Calculated properties

Formula & Space group & Case & Method & Remark & Result & observed \\
\hline
magnesium tin nitride & P3m1, no. 156 & - & PET-OMAD-S (machine-learned potential) & - & lowest optical phonon at the zone centre (negative if imaginary) 128.7 cm⁻¹ & - \\
Ge1 Ir2 Mg1 & Fm$\bar{3}$m, no. 225 & - & WC & - & theoretical band gap 0.00 eV & - \\
O9 Pb3 Ti2 Zr1 & Pmm2, no. 25 & biaxially strained by +3% in the (010) plane & r²SCAN & - & theoretical band gap 2.52 eV & - \\
Al1 B1 N2 & P$\bar{6}$m2, no. 187 & - & HSE06@PBE & - & theoretical smallest direct gap 4.487 eV & - \\
calcium magnesium silicide & Pnma, no. 62 & uniaxial [001] strain of +1.6% & PET-OMat-S+D3(BJ) (machine-learned potential) & without LO-TO splitting & highest zone-center phonon frequency 301 cm-1 & - \\
alpha-gallium oxide & - & at a pressure of 15 GPa & PBE+rVV10L+U & - & theoretical band gap 3.34 eV & Ga2O3 (α, corundum, R-3c) at ambient pressure: band gap 5.1 eV \\
Cl4 Cs1 La1 & R$\bar{3}$m, no. 166 & at a pressure of 3 GPa & PBE & - & theoretical band gap 4.24 eV & - \\
Ir1 O3 V1 & R3c, no. 161 & - & PBE+rVV10L & not the ground state & net magnetic moment 0.00 μB/atom & - \\
Hg1 Mg1 Nd1 Rb1 & F$\bar{4}$3m, no. 216 & - & PET-OMat-S (machine-learned potential) & not the ground state & shear modulus (Hill average) 9.54 GPa; Young's modulus (Hill average) 24.98 GPa; elastic constant C11 30.56 GPa; elastic constant C12 17.54 GPa; elastic constant C44 12.32 GPa; Poisson's ratio (Hill average) 0.310 & - \\
NiMo & P-6m2 & - & SevenNet-0 (machine-learned potential) & - & volume 13.4 Å³/atom & - \\
Fe3GaO6 & R3 & -0.5% biaxial strain in the (0001) plane & MACE-MPA-0 (machine-learned potential) & - & energy relative to the unstrained cell 0.499 meV/atom; mean in-plane stress, positive in tension -1.487 GPa & - \\
ScSbSeTe2 & Imm2 & - & PBE & - & density of states within about 0.2 eV of the Fermi level 0.466 states/eV per atom & - \\
Co5 Ir1 & Cmmm, no. 65 & uniaxial [100] strain of -3% & PBEsol & - & net magnetic moment 1.32 μB/atom & - \\
Zn3GeO4 & R3m & - & rev-vdW-DF2 & doubtful: the gap is so narrow that the bands may be inverted & hole mass (harmonic mean over directions) 3.362 m_e & - \\
wurtzite SnC & P63mc & - & optB86b-vdW & - & volume 16.2 Å³/atom & - \\
CuVO2S & P4/mmm & - & MACE-MPA-0 (machine-learned potential) & - & shear modulus (Hill average) 52.12 GPa; Young's modulus (Hill average) 135.4 GPa; elastic constant C11 395.9 GPa; elastic constant C12 44.31 GPa; elastic constant C13 29.29 GPa; elastic constant C33 137.6 GPa & - \\